crystal; case; functional; remark; ¹H isotropic hyperfine coupling constant [MHz]; ¹H hyperfine coupling tensor principal component (smallest in magnitude) [MHz]; A_mid(¹H) (hyperfine principal value of intermediate magnitude) [MHz]; principal value of A(¹H) with the largest magnitude [MHz]
a-In-Ga-O (cation ratio In:Ga = 1:2); "H atom (neighbours Ga at 1.54 Å (which has 3 O), Ga at 1.94 Å (5 O); nearest O at 2.34 and 2.57 Å) at an O vacancy holding one H (charge 0; as H on metal; the missing O was bonded to 1 In and 2 Ga; nearest metals Ga at 1.7 Å, Ga at 1.9 Å, Ga at 3.0 Å, Ga at 3.2 Å and In at 3.3 Å)"; r2SCAN meta-GGA; "not checked against measurements; a learned potential made the glass; it may ionize in a larger cell; this form is never the stable one in HSE06"; 3.8; 2.6; 3.2; 5.5